With r²SCAN, we obtain for VW2Ru9 (P4/mmm, No. 123) a vanadium electric field gradient (V_zz) of 0.28 ×10²¹ V/m², a V quadrupolar asymmetry parameter η_Q of 0.00, a V quadrupolar coupling magnitude of 0.348 MHz, a highest nuclear quadrupole resonance frequency of vanadium of 0.075 MHz, a tungsten electric field gradient (V_zz) of -0.88 ×10²¹ V/m² and a W quadrupolar asymmetry parameter η_Q of 0.00. Calculations on SrCu2 (I4_1/amd, No. 141) with r²SCAN yield a strontium electric field gradient (V_zz) of 1.76 ×10²¹ V/m², a Sr quadrupolar asymmetry parameter η_Q of 0.00, a Sr quadrupolar coupling magnitude of 13.0 MHz, a highest nuclear quadrupole resonance frequency of strontium of 2.16 MHz, a copper electric field gradient (V_zz) of 4.35 ×10²¹ V/m² and a Cu quadrupolar asymmetry parameter η_Q of 0.10. Calculations on Sr2CaGeN (P4/mmm) with r2SCAN+rVV10 yield a strontium electric field gradient (V_zz) of -16.8 ×10²¹ V/m², a Sr quadrupolar asymmetry parameter η_Q of 0.06, a Sr quadrupolar coupling magnitude of 124 MHz, a highest nuclear quadrupole resonance frequency of strontium of 20.7 MHz, a calcium electric field gradient (V_zz) of -11.8 ×10²¹ V/m² and a Ca quadrupolar asymmetry parameter η_Q of 0.00. Calculations on TlRa2SbO6 (Fm-3m, No. 225) with r²SCAN yield a thallium electric field gradient (V_zz) of 0.00 ×10²¹ V/m², a radium electric field gradient (V_zz) of 0.00 ×10²¹ V/m², an antimony electric field gradient (V_zz) of 0.00 ×10²¹ V/m², an oxygen electric field gradient (V_zz) of 13.0 ×10²¹ V/m², an O quadrupolar asymmetry parameter η_Q of 0.00 and an O quadrupolar coupling magnitude of 8.05 MHz. Calculations on Cs4AuSe (I41/amd) with r²SCAN yield a cesium electric field gradient (V_zz) of -5.74 ×10²¹ V/m², a Cs quadrupolar asymmetry parameter η_Q of 0.90, a Cs quadrupolar coupling magnitude of 0.476 MHz, a highest nuclear quadrupole resonance frequency of cesium of 0.093 MHz, a selenium electric field gradient (V_zz) of 1.02 ×10²¹ V/m² and a Se quadrupolar asymmetry parameter η_Q of 0.00. With r2SCAN+U+rVV10, we obtain for CsCo2PdBr8 (R-3, No. 148) a cesium electric field gradient (V_zz) of 6.05 ×10²¹ V/m², a Cs quadrupolar asymmetry parameter η_Q of 0.24, a Cs quadrupolar coupling magnitude of 0.502 MHz, a highest nuclear quadrupole resonance frequency of cesium of 0.107 MHz, a cobalt electric field gradient (V_zz) of -1.36 ×10²¹ V/m² and a Co quadrupolar asymmetry parameter η_Q of 0.55. Calculations on Y3Pt4Ga2 (C2/m, No. 12) with r²SCAN yield a gallium electric field gradient (V_zz) of 10.4 ×10²¹ V/m², a Ga quadrupolar asymmetry parameter η_Q of 0.14, a Ga quadrupolar coupling magnitude of 43.2 MHz and a highest nuclear quadrupole resonance frequency of gallium of 21.7 MHz. Calculations on RbPuGeTe3 (P2_1/m, No. 11) with r2SCAN+rVV10 yield a rubidium electric field gradient (V_zz) of -1.96 ×10²¹ V/m², a Rb quadrupolar asymmetry parameter η_Q of 0.15, a Rb quadrupolar coupling magnitude of 6.34 MHz, a highest nuclear quadrupole resonance frequency of rubidium of 3.18 MHz, a germanium electric field gradient (V_zz) of -6.97 ×10²¹ V/m² and a Ge quadrupolar asymmetry parameter η_Q of 0.42. With r²SCAN, we obtain for PrCuSn2 (Cmcm) a copper electric field gradient (V_zz) of -0.62 ×10²¹ V/m², a Cu quadrupolar asymmetry parameter η_Q of 0.79, a Cu quadrupolar coupling magnitude of 3.29 MHz and a highest nuclear quadrupole resonance frequency of copper of 1.81 MHz. Calculations on Co3Be2Si (P-3m1, No. 164) with r²SCAN yield a beryllium electric field gradient (V_zz) of 0.01 ×10²¹ V/m², a silicon electric field gradient (V_zz) of 0.11 ×10²¹ V/m² and a Si quadrupolar asymmetry parameter η_Q of 0.00. Calculations on TaNi12Si3 (P4/mmm, No. 123) with r²SCAN yield a tantalum electric field gradient (V_zz) of 5.38 ×10²¹ V/m², a Ta quadrupolar asymmetry parameter η_Q of 0.00, a Ta quadrupolar coupling magnitude of 412 MHz and a highest nuclear quadrupole resonance frequency of tantalum of 88.4 MHz. Calculations on CaLaPd5P2 (P4/mmm, No. 123) with r²SCAN yield a calcium electric field gradient (V_zz) of 0.68 ×10²¹ V/m², a Ca quadrupolar asymmetry parameter η_Q of 0.00, a Ca quadrupolar coupling magnitude of 0.668 MHz, a highest nuclear quadrupole resonance frequency of calcium of 0.143 MHz, a lanthanum electric field gradient (V_zz) of -5.59 ×10²¹ V/m² and a La quadrupolar asymmetry parameter η_Q of 0.00. Calculations on Gd3Mg3CuGa2 (P-62m, No. 189) with r²SCAN yield a gallium electric field gradient (V_zz) of -5.37 ×10²¹ V/m², a Ga quadrupolar asymmetry parameter η_Q of 0.13, a Ga quadrupolar coupling magnitude of 22.2 MHz and a highest nuclear quadrupole resonance frequency of gallium of 11.1 MHz. Calculations on YPd7Si2 (I4/mmm) with r²SCAN yield an yttrium electric field gradient (V_zz) of -1.74 ×10²¹ V/m², an Y quadrupolar asymmetry parameter η_Q of 0.00, a silicon electric field gradient (V_zz) of -0.28 ×10²¹ V/m² and a Si quadrupolar asymmetry parameter η_Q of 0.00. With r²SCAN, we obtain for Ca2Ni4GeSi3 (P-4m2) a calcium electric field gradient (V_zz) of 1.07 ×10²¹ V/m², a Ca quadrupolar asymmetry parameter η_Q of 0.20, a Ca quadrupolar coupling magnitude of 1.06 MHz, a highest nuclear quadrupole resonance frequency of calcium of 0.226 MHz, a germanium electric field gradient (V_zz) of -9.57 ×10²¹ V/m² and a Ge quadrupolar asymmetry parameter η_Q of 0.00. Calculations on BaMgCu2 (R-3m) with r²SCAN yield a barium electric field gradient (V_zz) of -8.95 ×10²¹ V/m², a Ba quadrupolar asymmetry parameter η_Q of 0.00, a Ba quadrupolar coupling magnitude of 51.1 MHz, a highest nuclear quadrupole resonance frequency of barium of 25.5 MHz, a magnesium electric field gradient (V_zz) of 2.99 ×10²¹ V/m² and a Mg quadrupolar asymmetry parameter η_Q of 0.00. With r²SCAN, we obtain for silver tellurate (C2/m, No. 12) a silver electric field gradient (V_zz) of -8.45 ×10²¹ V/m², an Ag quadrupolar asymmetry parameter η_Q of 0.87, a tellurium electric field gradient (V_zz) of -27.9 ×10²¹ V/m² and a Te quadrupolar asymmetry parameter η_Q of 0.37. Calculations on NiRhZn4 (C2/m, No. 12) with r²SCAN yield a nickel electric field gradient (V_zz) of -2.67 ×10²¹ V/m², a Ni quadrupolar asymmetry parameter η_Q of 0.62, a Ni quadrupolar coupling magnitude of 10.5 MHz, a highest nuclear quadrupole resonance frequency of nickel of 5.56 MHz, a rhodium electric field gradient (V_zz) of -4.78 ×10²¹ V/m² and a Rh quadrupolar asymmetry parameter η_Q of 0.47. With r²SCAN, we obtain for NaBi6O4(AsO4)4 (P-1, No. 2) a sodium electric field gradient (V_zz) of -1.37 ×10²¹ V/m², a Na quadrupolar asymmetry parameter η_Q of 0.80, a Na quadrupolar coupling magnitude of 3.44 MHz and a highest nuclear quadrupole resonance frequency of sodium of 1.89 MHz. Calculations on TlBa2Cu2CmO7 (Pmm2, No. 25) with r2SCAN+U yield a copper electric field gradient (V_zz) of -8.15 ×10²¹ V/m², a Cu quadrupolar asymmetry parameter η_Q of 0.04, a Cu quadrupolar coupling magnitude of 43.4 MHz and a highest nuclear quadrupole resonance frequency of copper of 21.7 MHz. With r²SCAN, we obtain for Sc3Rh2Sn (P4/mmm, No. 123) a rhodium electric field gradient (V_zz) of 2.94 ×10²¹ V/m², a Rh quadrupolar asymmetry parameter η_Q of 0.00, a tin electric field gradient (V_zz) of -17.1 ×10²¹ V/m² and a Sn quadrupolar asymmetry parameter η_Q of 0.00. Calculations on Ag4Ni2F9 (C2/c, No. 15) with r2SCAN+U yield a nickel electric field gradient (V_zz) of 0.52 ×10²¹ V/m², a Ni quadrupolar asymmetry parameter η_Q of 0.46, a Ni quadrupolar coupling magnitude of 2.05 MHz and a highest nuclear quadrupole resonance frequency of nickel of 1.06 MHz. Calculations on Y3ScZn4 (R-3m) with r²SCAN yield a scandium electric field gradient (V_zz) of 0.08 ×10²¹ V/m², a Sc quadrupolar asymmetry parameter η_Q of 0.00, a Sc quadrupolar coupling magnitude of 0.407 MHz and a highest nuclear quadrupole resonance frequency of scandium of 0.087 MHz. With r²SCAN, we obtain for Co3Al9Si (P63/mmc) a cobalt electric field gradient (V_zz) of -0.98 ×10²¹ V/m², a Co quadrupolar asymmetry parameter η_Q of 0.70, a Co quadrupolar coupling magnitude of 9.94 MHz, a highest nuclear quadrupole resonance frequency of cobalt of 2.02 MHz, a silicon electric field gradient (V_zz) of -3.44 ×10²¹ V/m² and a Si quadrupolar asymmetry parameter η_Q of 0.00.